Q: What does r2SCAN give for PtAc2Si (Fm-3m)?
A: The theoretical bandgap is 0.0 eV.

Task: estimate the G0W0 with spin-orbit coupling result for VBaLiO4 (Cc).
Answer: theoretical bandgap 6.6 eV

Q: What does HSE06 give for HgBiO2I (P21/m)?
A: The theoretical minimum vertical gap between the valence and conduction bands is 2.94 eV, the calculated density is 7.41 g/cm³ and the E_hull (compound itself excluded from the hull) is 10 meV atom⁻¹.

Task: estimate the HSEsol result for Rb2PtI6 (Fm-3m).
Answer: net spin moment 0.0 μB/atom

Task: estimate the r2SCAN result for Cr5CsSe8 (Immm).
Answer: calculated density 5.38 g/cm³, E_hull (compound itself excluded from the hull) 21 meV atom⁻¹ and E_coh 3.68 eV/atom

Task: estimate the r2SCAN+rVV10 result for AgRb2PS4 (P-1).
Answer: net spin moment 0.0 μB/atom

Task: estimate the r2SCAN result for Cs3SbTe4 (P-421c).
Answer: calculated density 4.29 g/cm³

Task: estimate the HSE06 result for BC2N (Pm).
Answer: bandgap calculated with the HSE06 hybrid functional 1.27 eV
Experiment gives BC2N (phase not stated) a band gap of 2.0 eV.

Task: estimate the PBEsol result for Na4GeO4 (P-43m).
Answer: cell volume per atom 13 A^3/atom

Q: What does r2SCAN give for Ni2NpGe2 (I4/mmm)?
A: The formation enthalpy is -0.6 eV/atom.

Q: What does r2SCAN give for ThCo2As2 (I4/mmm)?
A: The net spin moment is 0.0 μB/atom.

Q: What does r2SCAN+rVV10 give for BaThI6 (P-31c)?
A: The formation enthalpy is -1.6 eV/atom.